## Sr2Cu2PAs (P-6m2)
PET-OMat-S (machine-learned potential) results
second-order elastic constant C44: 34.70 GPa
Hill-averaged Poisson ratio: 0.225
longitudinal sound speed in the polycrystalline material: 4.701 km/s
transverse elastic wave velocity in the polycrystal: 2.800 km/s
elastic Debye temperature θD: 330.0 K

## Ru3Sb2 (P-3m1)
MACE-MPA-0 (machine-learned potential) results
second-order elastic constant C44: 64.87 GPa
Hill-averaged Poisson ratio: 0.313
longitudinal sound speed in the polycrystalline material: 5.099 km/s
transverse elastic wave velocity in the polycrystal: 2.660 km/s
elastic Debye temperature θD: 338.8 K

## TiVC2 (R3m)
SevenNet-0 (machine-learned potential) results
second-order elastic constant C44: 103.9 GPa
Hill-averaged Poisson ratio: 0.329
longitudinal sound speed in the polycrystalline material: 8.989 km/s
transverse elastic wave velocity in the polycrystal: 4.534 km/s
elastic Debye temperature θD: 709.5 K

## CaLaPdCu (F-43m)
DFT (PBEsol) results
second-order elastic constant C44: 25.12 GPa
direction-averaged Drude plasma frequency: 4.544 eV
⟨ρλ⟩ (orientational average): 12.43 10⁻¹⁶ Ω m²
Hill-averaged Poisson ratio: 0.328
longitudinal sound speed in the polycrystalline material: 3.850 km/s
transverse elastic wave velocity in the polycrystal: 1.946 km/s